Calculated properties

* monoclinic ZrO2 [P21/c], Cl on O's site next to interstitial F, charge 0, on the O site with 3 Zr at 2.05 to 2.16 Å: r2SCAN Bader effective charge of an individual Zr atom at a distance of 2.1 Å from the defect center 2.64 e, Bader effective charge of an individual Zr atom at a distance of 2.3 Å from the defect center 2.66 e, Bader effective charge of an individual O atom at a distance of 2.4 Å from the defect center -1.35 e, Bader effective charge of an individual Zr atom at a distance of 2.5 Å from the defect center 2.60 e, Bader effective charge of an individual O atom at a distance of 2.7 Å from the defect center -1.30 e, Bader effective charge of an individual O atom at a distance of 2.8 Å from the defect center -1.28 e